DFT results

rutile stannic oxide, substitutional Ga impurity at the Sn site complexed with a substitutional F impurity at the O site, charge +1, spin 1/2, about Cs symmetry, nucleus: Sn with 6 O at 2.01 to 2.20 Å, 2.2 Å from the atom with the most spin
functional: PBEsol on HSE06 geometries
remark: the isotropic part lacks core polarization
¹¹⁹Sn isotropic hyperfine parameter: 125 MHz
anisotropic part (A∥ − a)/2 of the ¹¹⁹Sn hyperfine interaction: 3.16 MHz

baddeleyite-type hafnia, substitutional Sn impurity at the Hf site complexed with a substitutional Sc impurity at the Hf site, charge 0, spin 1/2, about C1 symmetry, nucleus: Sn with 7 O at 2.03 to 2.42 Å, part of the defect, 5.83 Å from the atom with the most spin
functional: r2SCAN on HSE06 geometries
remark: the isotropic part lacks core polarization
¹¹⁹Sn isotropic hyperfine parameter: 6.99 MHz
anisotropic part (A∥ − a)/2 of the ¹¹⁹Sn hyperfine interaction: -0.13 MHz